According to r²SCAN+rVV10, C9H16N2O4S in P2_1 has a per-atom electron population of the occupied C(2p) states of 2.8, an occupied C 2p band center relative to the valence band maximum of -4.81 eV, a per-atom electron population of the occupied H(1s) states of 0.7, an occupied H 1s band center relative to the valence band maximum of -5.29 eV, a per-atom electron population of the occupied O(2p) states of 4.7 and an occupied O 2p band center relative to the valence band maximum of -2.77 eV.

According to r2SCAN, ScHfZn3 in Cmcm has a per-atom electron population of the occupied Sc(3d) states of 2.2, a centre of gravity of the occupied Sc 3d states with respect to the Fermi energy of -1.62 eV, a per-atom electron population of the occupied Hf(5d) states of 3.4, a centre of gravity of the occupied Hf 5d states with respect to the Fermi energy of -1.67 eV, a per-atom electron population of the occupied Zn(3d) states of 9.9 and a centre of gravity of the occupied Zn 3d states with respect to the Fermi energy of -7.30 eV.

According to r2SCAN, intermetallic ZnGa3Sn in P2_1/m has a per-atom electron population of the occupied Sn(5s) states of 1.3, a centre of gravity of the occupied Sn 5s states with respect to the Fermi energy of -7.12 eV, a per-atom electron population of the occupied Sn(5p) states of 2.5 and a centre of gravity of the occupied Sn 5p states with respect to the Fermi energy of -3.45 eV.

At the r2SCAN level, intermetallic NbAuGaAl in Pmmm shows a per-atom electron population of the occupied Nb(4d) states of 4.7, a centre of gravity of the occupied Nb 4d states with respect to the Fermi energy of -2.44 eV, a per-atom electron population of the occupied Au(5d) states of 9.5, a centre of gravity of the occupied Au 5d states with respect to the Fermi energy of -5.66 eV, a per-atom electron population of the occupied Ga(4s) states of 1.1 and a centre of gravity of the occupied Ga 4s states with respect to the Fermi energy of -7.39 eV.

At the r2SCAN level, intermetallic Ti2FeRh in P4/mmm shows a per-atom electron population of the occupied Ti(3d) states of 2.8, a centre of gravity of the occupied Ti 3d states with respect to the Fermi energy of -2.44 eV, a per-atom electron population of the occupied Fe(3d) states of 6.9, a centre of gravity of the occupied Fe 3d states with respect to the Fermi energy of -2.06 eV, a per-atom electron population of the occupied Rh(4d) states of 8.3 and a centre of gravity of the occupied Rh 4d states with respect to the Fermi energy of -3.81 eV.

At the r2SCAN level, Y3CF3 in R-3 shows a per-atom electron population of the occupied Y(4d) states of 1.6, a centre of gravity of the occupied Y 4d states with respect to the Fermi energy of -3.90 eV, a per-atom electron population of the occupied C(2p) states of 3.4, a centre of gravity of the occupied C 2p states with respect to the Fermi energy of -2.89 eV, a per-atom electron population of the occupied F(2p) states of 5.6 and a centre of gravity of the occupied F 2p states with respect to the Fermi energy of -8.69 eV.

At the r2SCAN level, RuPd8 in I4/mmm shows a per-atom electron population of the occupied Ru(4d) states of 6.9, a centre of gravity of the occupied Ru 4d states with respect to the Fermi energy of -2.93 eV, a per-atom electron population of the occupied Pd(4d) states of 9.3 and a centre of gravity of the occupied Pd 4d states with respect to the Fermi energy of -2.72 eV.

At the r2SCAN level, the magnesium copper silicide MgCu6Si2 in P4/mmm shows a per-atom electron population of the occupied Cu(3d) states of 9.8, a centre of gravity of the occupied Cu 3d states with respect to the Fermi energy of -3.39 eV, a per-atom electron population of the occupied Si(3p) states of 3.6 and a centre of gravity of the occupied Si 3p states with respect to the Fermi energy of -3.95 eV.

According to r²SCAN+rVV10, LuICl2 in C2/m has a per-atom electron population of the occupied Lu(5d) states of 1.8, a per-atom electron population of the occupied Lu(4f) states of 14, an occupied Lu 4f band center relative to the valence band maximum of -3.68 eV, a per-atom electron population of the occupied I(5p) states of 5.3, an occupied I 5p band center relative to the valence band maximum of -0.81 eV and a per-atom electron population of the occupied Cl(3p) states of 5.4.

According to r²SCAN+rVV10, C14H10Cl2N2O in P-1 has a per-atom electron population of the occupied N(2p) states of 3.8, an occupied N 2p band center relative to the valence band maximum of -4.71 eV, a per-atom electron population of the occupied Cl(3p) states of 5.1 and an occupied Cl 3p band center relative to the valence band maximum of -3.13 eV.

At the r2SCAN level, intermetallic LaY2Pd in Cmcm shows a per-atom electron population of the occupied Pd(4d) states of 9.2 and a centre of gravity of the occupied Pd 4d states with respect to the Fermi energy of -3.53 eV.

At the r2SCAN level, LaScNi2Ga2 in P-3m1 shows a per-atom electron population of the occupied La(5d) states of 2.1, a centre of gravity of the occupied La 5d states with respect to the Fermi energy of -2.05 eV, a per-atom electron population of the occupied La(4f) states of 0.2, a centre of gravity of the occupied La 4f states with respect to the Fermi energy of -1.22 eV, a per-atom electron population of the occupied Sc(3d) states of 1.9 and a centre of gravity of the occupied Sc 3d states with respect to the Fermi energy of -2.13 eV.

At the r²SCAN+U level, Co3Cr4P6O24 in P-1 shows a per-atom electron population of the occupied O(2p) states of 5.1 and an occupied O 2p band center relative to the valence band maximum of -3.90 eV.

At the r²SCAN+U level, MgZnV2O6 in Cm shows a per-atom electron population of the occupied Zn(3d) states of 9.9, an occupied Zn 3d band center relative to the valence band maximum of -5.81 eV, a per-atom electron population of the occupied V(3d) states of 3.0, an occupied V 3d band center relative to the valence band maximum of -3.78 eV, a per-atom electron population of the occupied O(2p) states of 5.1 and an occupied O 2p band center relative to the valence band maximum of -4.19 eV.

According to r2SCAN, Er7Au2Te2 in C2/m has a per-atom electron population of the occupied Er(5d) states of 2.1, a centre of gravity of the occupied Er 5d states with respect to the Fermi energy of -2.11 eV, a per-atom electron population of the occupied Au(5d) states of 9.4, a centre of gravity of the occupied Au 5d states with respect to the Fermi energy of -5.41 eV, a per-atom electron population of the occupied Te(5s) states of 1.6 and a centre of gravity of the occupied Te 5s states with respect to the Fermi energy of -12.61 eV.

According to r2SCAN, intermetallic NbNi3Ga2 in P4/mmm has a per-atom electron population of the occupied Ga(4p) states of 2.5 and a centre of gravity of the occupied Ga 4p states with respect to the Fermi energy of -4.71 eV.

According to r2SCAN, Cu12As4S13 in I-43m has a per-atom electron population of the occupied Cu(3d) states of 9.7, a centre of gravity of the occupied Cu 3d states with respect to the Fermi energy of -2.06 eV, a per-atom electron population of the occupied As(4s) states of 1.8, a centre of gravity of the occupied As 4s states with respect to the Fermi energy of -10.84 eV, a per-atom electron population of the occupied As(4p) states of 2.9 and a per-atom electron population of the occupied S(3p) states of 4.7.

At the r²SCAN+rVV10 level, the rubidium lithium copper selenide RbLi2CuSe2 in I4/mmm shows a per-atom electron population of the occupied Rb(4p) states of 6.0, an occupied Rb 4p band center relative to the valence band maximum of -11.27 eV, a per-atom electron population of the occupied Cu(3d) states of 9.8, an occupied Cu 3d band center relative to the valence band maximum of -1.77 eV, a per-atom electron population of the occupied Se(4p) states of 5.2 and an occupied Se 4p band center relative to the valence band maximum of -2.01 eV.

At the r²SCAN+rVV10 level, C13H19N3S2 in P-1 shows a per-atom electron population of the occupied C(2p) states of 2.8, an occupied C 2p band center relative to the valence band maximum of -5.65 eV, a per-atom electron population of the occupied H(1s) states of 0.6, an occupied H 1s band center relative to the valence band maximum of -5.99 eV, a per-atom electron population of the occupied N(2p) states of 3.2 and an occupied N 2p band center relative to the valence band maximum of -5.60 eV.

According to r2SCAN, intermetallic Ba8RhPd2In in P2/m has a per-atom electron population of the occupied In(5s) states of 1.7, a centre of gravity of the occupied In 5s states with respect to the Fermi energy of -5.09 eV, a per-atom electron population of the occupied In(5p) states of 3.2 and a centre of gravity of the occupied In 5p states with respect to the Fermi energy of -0.78 eV.

According to r2SCAN, the gold gallium germanide Au6GaGe2 in C2/m has a per-atom electron population of the occupied Ge(4s) states of 1.7, a centre of gravity of the occupied Ge 4s states with respect to the Fermi energy of -8.37 eV, a per-atom electron population of the occupied Ge(4p) states of 2.7 and a centre of gravity of the occupied Ge 4p states with respect to the Fermi energy of -3.88 eV.

At the r2SCAN level, intermetallic Hf2Pt in I4/mmm shows a per-atom electron population of the occupied Hf(5d) states of 3.0, a centre of gravity of the occupied Hf 5d states with respect to the Fermi energy of -2.15 eV, a per-atom electron population of the occupied Pt(5d) states of 8.9 and a centre of gravity of the occupied Pt 5d states with respect to the Fermi energy of -4.13 eV.

At the r2SCAN level, the indium iridium oxide In2IrO6 in Pnnm shows a per-atom electron population of the occupied In(5s) states of 0.5, an occupied In 5s band center relative to the valence band maximum of -5.18 eV, a per-atom electron population of the occupied In(5p) states of 0.6, an occupied In 5p band center relative to the valence band maximum of -3.75 eV, a per-atom electron population of the occupied Ir(5d) states of 6.0 and an occupied Ir 5d band center relative to the valence band maximum of -4.82 eV.

At the r²SCAN+rVV10 level, C9H10NO9Tb in P-1 shows a per-atom electron population of the occupied N(2p) states of 3.7, an occupied N 2p band center relative to the valence band maximum of -6.48 eV, a per-atom electron population of the occupied H(1s) states of 0.5, an occupied H 1s band center relative to the valence band maximum of -6.12 eV, a per-atom electron population of the occupied Tb(5d) states of 1.2 and an occupied Tb 5d band center relative to the valence band maximum of -4.64 eV.

According to r2SCAN, LaMnNiSi2 in I-4m2 has a per-atom electron population of the occupied Ni(3d) states of 8.9, a centre of gravity of the occupied Ni 3d states with respect to the Fermi energy of -1.99 eV, a per-atom electron population of the occupied Si(3p) states of 3.1 and a centre of gravity of the occupied Si 3p states with respect to the Fermi energy of -3.11 eV.

According to r2SCAN, NaU3O5S3 in P-62m has a per-atom electron population of the occupied S(3p) states of 4.5 and an occupied S 3p band center relative to the valence band maximum of -2.26 eV.

According to r2SCAN, Rh2IrInB in P4/mmm has a per-atom electron population of the occupied In(5p) states of 1.9, a centre of gravity of the occupied In 5p states with respect to the Fermi energy of -3.82 eV, a per-atom electron population of the occupied B(2p) states of 2.4 and a centre of gravity of the occupied B 2p states with respect to the Fermi energy of -5.16 eV.

According to r2SCAN, BiPaV2O8 in I-4m2 has a per-atom electron population of the occupied Bi(6s) states of 1.8, a centre of gravity of the occupied Bi 6s states with respect to the Fermi energy of -10.16 eV, a per-atom electron population of the occupied Bi(6p) states of 1.1, a centre of gravity of the occupied Bi 6p states with respect to the Fermi energy of -6.99 eV, a per-atom electron population of the occupied Pa(6d) states of 1.5 and a centre of gravity of the occupied Pa 6d states with respect to the Fermi energy of -6.11 eV.

According to r2SCAN, the dysprosium copper germanide Dy3Cu4Ge4 in Immm has a per-atom electron population of the occupied Dy(5d) states of 2.3, a centre of gravity of the occupied Dy 5d states with respect to the Fermi energy of -2.79 eV, a per-atom electron population of the occupied Cu(3d) states of 9.7, a centre of gravity of the occupied Cu 3d states with respect to the Fermi energy of -3.31 eV, a per-atom electron population of the occupied Ge(4s) states of 1.4 and a centre of gravity of the occupied Ge 4s states with respect to the Fermi energy of -8.99 eV.

According to r²SCAN+rVV10, K2CaZr(C2O4)4·8H2O in I-4 has a per-atom electron population of the occupied K(3p) states of 6.0, an occupied K 3p band center relative to the valence band maximum of -10.18 eV, a per-atom electron population of the occupied Zr(4d) states of 1.7, an occupied Zr 4d band center relative to the valence band maximum of -4.21 eV, a per-atom electron population of the occupied H(1s) states of 0.4 and an occupied H 1s band center relative to the valence band maximum of -6.07 eV.

At the r2SCAN level, Fe4ZnGe in C2/m shows a per-atom electron population of the occupied Ge(4p) states of 3.5 and a centre of gravity of the occupied Ge 4p states with respect to the Fermi energy of -4.66 eV.

At the r2SCAN level, the barium rhodium titanium oxide Ba2RhTiO6 in Fm-3m shows a per-atom electron population of the occupied Ba(5p) states of 5.9, a centre of gravity of the occupied Ba 5p states with respect to the Fermi energy of -10.85 eV, a per-atom electron population of the occupied Rh(4d) states of 7.0, a centre of gravity of the occupied Rh 4d states with respect to the Fermi energy of -3.47 eV, a per-atom electron population of the occupied Ti(3d) states of 2.1 and a centre of gravity of the occupied Ti 3d states with respect to the Fermi energy of -3.82 eV.